Calculated properties

compound & theory & remark & log10(k∞/s⁻¹) at 200 °C & log10(k∞/s⁻¹) at 300 °C & log10(k∞/s⁻¹) at 400 °C \\
\hline
the gas-phase reaction Hf(iBu)4 → HfH(iBu)3 + Me2C=CH2 & transition-state theory on PBE0-D3(BJ) & not checked against measurements; the saddle lies below the separated products & 1.2 & 3.2 & 4.7 \\
gas-phase reaction Sc(iPr)3 → ScH(iPr)2 + propene & transition-state theory on r2SCAN-D4//PBE0-D3(BJ) & not checked against measurements; the saddle lies below the separated products & 5.5 & 6.8 & 7.7 \\
gas-phase reaction Ti(NMe2)3(O2CH) → TiH(NMe2)3 + CO2 & transition-state theory on PBE0-D3(BJ) & not checked against measurements & -5.4 & -2.1 & 0.2 \\
gas-phase reaction BH2(NH2) → BH + NH3 & transition-state theory on PBE0-D3(BJ) & not checked against measurements; the saddle lies below the separated products & -39.3 & -29.4 & -22.5 \\